First-principles data

monoclinic NaCl·2H2O in P21/c; r2SCAN+rVV10; m*h (∥ [101]) 14 m_e; hole effective mass along the b axis 15 m_e; hole mass 2° off [10−1] 31 m_e
tetragonal Tl2CaCdCl6 in P4mm; r2SCAN+rVV10; hole effective mass in the ab plane 6.1 m_e; hole eff. mass (c direction) 1.6 m_e
orthorhombic GeF2 in Pnma; r2SCAN+rVV10; hole effective mass along the b axis 3.3 m_e; mh* (∥ a) 4.9 m_e; hole eff. mass (c direction) 9.9 m_e
monoclinic BaSnS3 in C2/c; r2SCAN+rVV10; hole effective mass along the b axis 0.37 m_e; hole mass 2° off [10−1] 1.1 m_e; hole mass 5° off [101] 4.2 m_e
monoclinic Na3NdY2S6 in C2/m; r²SCAN; valence-band hole effective mass at an angle of 2° to the reciprocal axis c* 1.4 m_e; hole effective mass perpendicular to that direction 1.3 m_e
rhombohedral Li8MnO6 in R-3; r2SCAN+U; hole effective mass in the ab plane 7.1 m_e; hole eff. mass (c direction) 1.7 m_e
monoclinic MgCoGe2O6 in P21/c; r2SCAN+U; hole effective mass mh* at 3° from [001] 7.2 m_e; hole effective mass along the b axis 18 m_e
orthorhombic KTaV2O8 in Pnma; r²SCAN; hole effective mass along the b axis 8.0 m_e; hole eff. mass (c direction) 11 m_e; mh* (∥ a) 16 m_e
rhombohedral RbK2InCl6 in R3; r2SCAN+rVV10; hole effective mass in the ab plane 22 m_e; hole eff. mass (c direction) 30 m_e
orthorhombic NaAuUSe3 in Cmcm; r2SCAN+rVV10; mh* (∥ a) 1.1 m_e; hole eff. mass (c direction) 2.4 m_e
Li4CrVO6 in C2; r2SCAN+U; valence-band hole effective mass at an angle of 2° to the reciprocal axis c* 5.1 m_e; hole effective mass along the b axis 7.2 m_e; mh* (2° from a) 17 m_e
Ce2N2Te in I4/mmm; r²SCAN; hole effective mass in the ab plane 0.45 m_e; hole eff. mass (c direction) 1.4 m_e
monoclinic Cs2CuAsO4 in P21/m; r²SCAN; hole effective mass along the b axis 0.67 m_e
trigonal Rb3CrV2O8 in P-3m1; r2SCAN+U; hole effective mass in the ab plane 2.7 m_e
tetragonal LaCm(PO4)2 in I-4m2; r²SCAN; hole effective mass in the ab plane 24 m_e; hole eff. mass (c direction) 5.5 m_e
Na3Tl(TeO3)2 in P-3; r²SCAN; hole effective mass in the ab plane 3.3 m_e; hole eff. mass (c direction) 2.5 m_e